Simulation summary

Compound & System & Functional & Remark & Result \\
\hline
pristine GaN(10$\bar{1}$0) & ordered monolayer of the thiol C10H5F17S (R-SH → RS* + H*, R = 1H,1H,2H,2H-perfluorodecyl, H* on a surface anion), molecular coverage 3.04 nm⁻², 1 per periodic cell & rev-vdW-DF2 & - & no. of gauche bonds in tails 0 per cell; mean number of surface anchoring bonds 2 per molecule; mean molecule–substrate sulfur–gallium bond distance 2.50 angstrom \\
bare CoSi2(111), ending in a Si-Co-Si trilayer & ordered monolayer of the thiol C10H5F17S (R-SH → RS* + ½ H2, R = 1H,1H,2H,2H-perfluorodecyl), molecular coverage 2.73 nm⁻², 1 per periodic cell & rev-vdW-DF2 & - & no. of gauche bonds in tails 0 per cell; mean number of surface anchoring bonds 2 per molecule; distance from the adsorbed molecule's S to the surface Si it is bonded to 2.21 angstrom; distance from the adsorbed molecule's S to the surface Co it is bonded to 2.29 angstrom \\
bare Cu(110) & ordered monolayer of the phosphonic acid C10H6F17O3P (R-PO(OH)2 → RPO3H* + ½ H2, R = 1H,1H,2H,2H-perfluorodecyl), 2.79 molecules per nm², 1 per cell & rev-vdW-DF2 & - & no. of gauche bonds in tails 0 per cell; mean number of surface anchoring bonds 4 per molecule; mean molecule–substrate oxygen–copper bond distance 2.16 angstrom \\
pristine AlN(10$\bar{1}$0) & ordered monolayer of the sulfonic acid C8H18O3S (R-SO3H → RSO3* + H*, R = octyl, H* on a surface anion), molecular coverage 3.24 nm⁻², 1 per periodic cell & rev-vdW-DF2 & - & no. of gauche bonds in tails 0 per cell; mean number of surface anchoring bonds 2 per molecule; mean molecule–substrate oxygen–aluminum bond distance 1.89 angstrom \\
uncovered β-Ga$_2$O$_3$ (010) surface & ordered monolayer of the amine C8H19N (R-NH2 → RNH2*, R = octyl), molecular coverage 4.37 nm⁻², 3 per periodic cell & rev-vdW-DF2 & includes a rearrangement of the surface & no. of gauche bonds in tails 0 per cell; mean number of surface anchoring bonds 1 per molecule; mean molecule–substrate nitrogen–gallium bond distance 2.04 angstrom \\
bare Ta(110) & ordered monolayer of the thiol C6H5F9S (R-SH → RS* + ½ H2, R = 1H,1H,2H,2H-perfluorohexyl), 3.72 molecules per nm², 2 per cell & rev-vdW-DF2 & - & no. of gauche bonds in tails 0 per cell; mean number of surface anchoring bonds 4 per molecule; mean molecule–substrate sulfur–tantalum bond distance 2.58 angstrom \\
unmodified titanium (0001) & ordered monolayer of the carboxylic acid C9H18O2 (R-COOH → RCOO* + ½ H2, R = octyl), molecular coverage 5.39 nm⁻², 2 per periodic cell & rev-vdW-DF2 & r2SCAN+rVV10's magnetism here may be an artefact; a carboxylate has bent over, and binds through its carbon too; without spin, though the layer may be magnetic & no. of gauche bonds in tails 0 per cell; mean number of surface anchoring bonds 9 per molecule; mean molecule–substrate oxygen–titanium bond distance 2.12 angstrom; mean molecule–substrate carbon–titanium bond distance 2.39 angstrom \\